Simulation summary

| formula | space group | system | theory | remark | magnetic moment [Bohr magnetons per atom] |
|---|---|---|---|---|---|
| Pt4GeV | P-6m2 | +1.2% biaxial strain in the (0001) plane | GGA-PBEsol | - | 0.22 |
| MnPt2Pd9 | P-3m1 | on the lattice of MnPt2Ni9 | GGA-PBEsol | - | 0.34 |
| VNi3Te8 | - | 2D sheet | LDA | not the ground state | 0.04 |
| CrNiTe2 | P-3m1 | -1.5% uniaxial strain along [11-20] | GGA-PBEsol | - | 0.65 |
| Sc2MnS4 | Fd-3m | - | AM05+U | - | 0.71 |
| K3CoF6 | Fm-3m | +4.5% biaxial strain in the (001) plane | GGA-PBEsol | - | 0.40 |
| Li3VRuO5 | P-1 | - | r²SCAN | - | 0.10 |
| PbMnO2 | R-3m | - | GGA-PBE | - | 0.98 |